First-principles data

(111)-oriented FCC Al surface with one H atom adsorbed at the same site in every primitive surface cell, primitive surface cell by r²SCAN (remark: not checked against measurements; the layer's order was imposed; the layer has no moiré or disorder to scatter from) => electron interband reflection coefficient 0.11